Task: estimate the RPBE result for substitutional Pd on the Ni site in AlNi in Pm-3m (remark: not checked against measurements).
Answer: relative formation energy of Pd (most stable site = 0) under extreme Ni-rich conditions, at which a native defect forms at no energy cost 0.07 eV, relative formation energy of Pd (most stable site = 0) under extreme Al-rich conditions, at which a native defect forms at no energy cost 0.00 eV and formation energy relative to the most stable Pd site, at the midpoint of the chemical potential range 0.00 eV

Task: estimate the RPBE result for substitutional Pd on the Al site in ScAl3 in Pm-3m (remark: not checked against measurements).
Answer: relative formation energy of Pd (most stable site = 0) under extreme Al-rich conditions, at which a native defect forms at no energy cost 0.01 eV, relative formation energy of Pd (most stable site = 0) under extreme Sc-rich conditions, at which a native defect forms at no energy cost 0.00 eV and formation energy relative to the most stable Pd site, at the midpoint of the chemical potential range 0.00 eV